Computed values

Formula  Space group  Method  Bulk modulus B [GPa]  measured
Ba6PtTi2O11  Immm  r2SCAN+rVV10  118  -
CaBC5  Amm2  GGA-PBEsol  152  -
Mg4HfN4  P-3m1  r²SCAN  131  -
LiTi4N4  I4/mmm  GGA-PBEsol  182  -
PbGe2I6  R-3  r2SCAN+rVV10  17  -
zinc-blende boron nitride  -  r2SCAN+rVV10  395  bulk modulus 400 GPa (zinc blende, 300 K, adiabatic, derived from elastic constants)
AgGa3  P4/mmm  r2SCAN+rVV10  77  -
ordered Ga0.2Al0.8P  Imm2  r2SCAN+rVV10  91  -